First-principles data

PbZnSnS4 (R3m, No. 160) by PBE+D3(BJ) → calculated electronic band gap 0.00 eV
Sn5S7Se3 (P3m1), P3m1 order with 20% unlike pairs by PBE (remark: doubtful: it includes the strain energy of another functional's geometry) → relative energy vs. the P3m1 ordering with 30% heteroatomic pairs 0.313 meV per atom
Sr2PbSnO6 (C2/m, No. 12) by optB88-vdW → average volume per atom 14.8 Å³/atom
CdFeSe2 (Cm) by PBEsol → magnetic moment 0.00 Bohr magnetons per atom